DFT results

At the r²SCAN level, Bi on the Sn site (site 2 of 4) in SnGe2 (No. 25) (1-in-8 replacement) shows a DOS near E_F (about ±0.4 eV) of 0.191 states/eV per atom. At the r2SCAN+SOC level, the Mg2Sc2Ag3 (0001) surface (No. 166) (slab thickness = 7.1 Å) shows a surface energy σ of 0.8 J/m^2. According to LDA, the Nb2Co3Ge (10-10) surface (No. 194) (slab thickness = 12.6 Å) (remark: doubtful: it includes the strain energy of another functional's geometry) has a surface energy σ of 3.1 J/m^2. According to PBEsol, Au3In2Bi2 (No. 12) has a DOS near E_F (about ±0.2 eV) of 0.396 states/eV per atom. At the r²SCAN level, the AmP (001) surface (No. 225) (slab thickness = 14.0 Å) shows a workfunction of 3.8 eV. At the r²SCAN level, the (110) surface of TiTaNbRh (F-43m) (8.9 Å film) shows a surface energy σ of 2.4 J/m^2. According to LDA, the ordered GaP0.5Sb0.5 (010) surface (No. 12) (slab thickness = 3.7 Å) has a workfunction of 5.1 eV. At the HSE06 level, the Nb4Mo (110) surface (No. 87) (slab thickness = 5.1 Å) shows a computed VBM–CBM gap of 0.0 eV. According to LDA, the L12 NbRh3 (311) surface (slab thickness = 4.6 Å) has a DOS near E_F (about ±0.2 eV) of 1.164 states/eV per atom. At the r2SCAN+D3(BJ) level, the Sc3AgAl3Ge2 (10-10) surface (No. 189) (slab thickness = 11.7 Å) shows a workfunction of 3.3 eV. At the PET-MAD-S 1.6 (machine-learned potential) level, the (110) surface of Nb3Ru4Al (P4/mmm) (8.7 Å film) shows a surface energy σ of 2.3 J/m^2. At the r²SCAN level, the Ti2FeIr (110) surface (No. 123) (slab thickness = 8.4 Å) (remark: doubtful) shows a workfunction of 4.4 eV. According to BEEF-vdW, the Ga2Si2O7 (010) surface (No. 14) (slab thickness = 9.4 Å) has an E_vac − E_CBM of 5.3 eV. At the r²SCAN level, Au substituting for Mn in tau-MnAl (P4/mmm) (1 in 16) (remark: doubtful: two programs disagree under PBEsol) shows a c-axis lattice parameter of 3.677 Å. According to HSE06, Rh on the P site in Ag3PS4 (No. 31) (1-in-4 replacement) has a cell length a of 7.809 Å, a cell length b of 6.884 Å, a c-axis lattice parameter of 6.592 Å, a ⟨d⟩ from the doped site to its 4 NNs of 2.192 Å and a lattice volume change on a per-atom basis of 0.720 %. At the r2SCAN+rVV10 level, a neutral Ni-on-Hf antisite in Hf2PdNi3Al2 (No. 115) (32-atom supercell, elemental reference states) shows an E_form of 1.9 eV.